First-principles data

formula  symmetry  case  theory  result
SeTe2  P1  +0.5% biaxial strain in the (001) plane  HSE06+D3  longest Se–X distance (X = first-shell neighbor) 2.593 angstrom; strain perpendicular to the (001) plane 0.072 %
Co₃KCs₂Se₆  C2/m  +1.2% equibiaxial strain in (100)  HSE06  longest Se–X distance (X = first-shell neighbor) 2.498 angstrom; strain perpendicular to the (100) plane -1.015 %
ZnCd₃Se₃Te  Cm  at 4.5 GPa  HSE06  longest Se–X distance (X = first-shell neighbor) 2.621 angstrom; change in cell volume -7.533 %
N2SeS2O2  C2/c  at 1.5 GPa  r2SCAN+D3(BJ)  longest Se–X distance (X = first-shell neighbor) 1.810 angstrom; change in cell volume -8.558 %
WMo₂Se₆  Cm  at 0.5 GPa  HSE06+D3  longest Se–X distance (X = first-shell neighbor) 2.508 angstrom; change in cell volume -1.604 %
BaYCuSe3  Cmcm  -  r²SCAN  longest Se–X distance (X = first-shell neighbor) 2.829 angstrom
Be₂CdS₂Se  Imm2  -  r²SCAN  longest Se–X distance (X = first-shell neighbor) 2.240 angstrom
LiInSSe  I212121  -3% uniaxial strain along [100]  r²SCAN  longest Se–X distance (X = first-shell neighbor) 2.584 angstrom; average Poisson strain 1.104 %